crystal & symmetry & system & theory & density of states within about 0.4 eV of the Fermi level [states/eV per atom] \\
\hline
Ba2ZnSi3 & Fmmm, orthorhombic & neutral Si vacancy (site 2 of 2), supercell of 24 atoms & PBEsol & 0.507 \\
Ca2Rh4NiB4 & Fmmm, orthorhombic & Zr replacing Ca, site fraction 1/8 & TM & 0.248 \\
InBi2Te4 & R-3m, rhombohedral & - & SCAN & 0.328 \\
V2W3N5 & Cm, monoclinic & Sb replacing W (site 2 of 3), site fraction 1/9 & vdW-DF3-opt1 & 0.273 \\
cubic Laves phase YbIr2 & - & neutral N interstitial defect, supercell of 24 atoms & LAK & 0.673 \\
Ge2Si5C5 & P3m1, trigonal & neutral Ge vacancy (3-fold site), supercell of 48 atoms & HSE06 & 0.159 \\
Hf5SnSb2 & C2/c, monoclinic & In replacing Sn, site fraction 1/4 & r2SCAN+D3(BJ)-ATM & 0.628 \\
ScGe3 & Cmcm & neutral Ge vacancy (site 3 of 3), 32-atom cell & r2SCAN & 0.352 \\